Computed values

gas-phase dissociative ionization e⁻ + Y(OEt)3 → Y(OEt)2⁺ + OEt + 2 e⁻ by B2GP-PLYP-D3(BJ)//ωB97X-D3(BJ) (remark: not checked against measurements; a structure keeps a stray imaginary mode) -> thermochemical threshold at 0 K 10.11 eV
(01-12) surface of InF3, reaction In* + 3 F* + Hdmae(g) → In vacancy + InF2(dmae)(g) + HF(g) (dmae = 2-dimethylaminoethoxide) at a top In atom (originally bonded to 6 F), 1.17 nm² cell by HSE06-D3(BJ)//r2SCAN+rVV10 (remark: r2SCAN+rVV10 missed its lab check on which materials etch) -> overall reaction energy, normalised to the number of atoms removed 4.01 eV
NbF5* on NbSi2(10-12) (Si-terminated) with 9.8 H per nm² pre-adsorbed, 1.53 nm² cell by rev-vdW-DF2 (remark: it may split as it lands) -> net Bader charge of the adsorbate -0.16 e, adsorbate-induced work function change 0.44 eV, maximum harmonic vibrational wavenumber of the adsorbate 687 1/cm
GaN (P63mc) with Bi on 2.78% of the N sites (1.2×10²¹ cm⁻³), periodic array of neutral dopants, at the undoped r2SCAN lattice by r²SCAN (remark: not checked against measurements) -> average linear lattice strain if the cell were allowed to relax 1.084 %, fractional change in the c lattice constant if the supercell were relaxed 1.116 %, in-plane lattice strain (⊥ c) on relaxing the cell 1.069 %, solute lattice expansion coefficient (linear strain per solute number density) 8.88 Å3, calculated ΔE_g from dopant-induced strain only -0.220 eV
amorphous oxide of Ga and Zn in the atomic ratio 2:1, O atom (bonded to 3 Ga at 1.89 to 1.92 Å), defect-free, quenched sample 3 by HSE06 on r2SCAN geometries (remark: such values missed their lab check; a learned potential made the glass) -> ¹⁷O C_Q 6.09 MHz
gaseous In(OH)(Me-amd)2, name: bis(N,N'-dimethylacetamidinato)(hydroxo)indium by binary-encounter-Bethe (BEB) theory on Hartree-Fock orbitals with an ωB97M-V threshold (remark: not checked against measurements) -> electron-impact ionization rate constant (Maxwellian EEDF, T_e = 2 eV) 1e-15 m³/s, electron-impact ionization rate constant (Maxwellian EEDF, T_e = 3 eV) 6.8e-15 m³/s, electron-impact ionization rate constant (Maxwellian EEDF, T_e = 5 eV) 4.1e-14 m³/s, electron-impact ionization rate constant (Maxwellian EEDF, T_e = 10 eV) 2.1e-13 m³/s
alpha-Al2O3 [R-3c], C on Al's site next to La on Al's site, charge 0, C1 symmetry, local vibrational mode: the 3rd highest of 3, mainly a stretch of O-C by RPBE at r2SCAN's lattice (remark: its lab check passed, but had no case like this) -> vibrational frequency in the harmonic approximation 925 1/cm
OH/H2O-terminated GaN(0001) (3:1, one ligand on every top Ga) after HCl adsorption at 3.8 nm⁻², reaction HCl(g) → HCl(surface, split or whole), 1.05 nm² cell by rev-vdW-DF2//r2SCAN+rVV10 (remark: not checked against measurements; a rebuilt layer, which a real surface needn't reach; the polar slab has an unscreened field; the starting surface has a lower form) -> mean differential reaction energy over the range from zero to this coverage -1.49 eV, incremental reaction energy, averaged from 1.9 per nm² up to this coverage -1.31 eV